Simulation summary

At the r2SCAN level, Ta4Nb5Pd2 [P-1, No. 2] shows a DOS at EF with SOC of 0.84 per eV per atom.

At the r2SCAN level, Rh2SbAs [Pmc21] shows a DOS at EF with SOC of 0.40 per eV per atom.

According to r2SCAN, BiTiSe2 [C2/c] has a DOS at EF with SOC of 0.52 per eV per atom.

At the r2SCAN level, Hf3Ti2Pt3 [P6_3/mcm, No. 193] shows a DOS at EF with SOC of 0.60 per eV per atom and a cohesive energy including spin-orbit coupling of 6.36 eV atom⁻¹.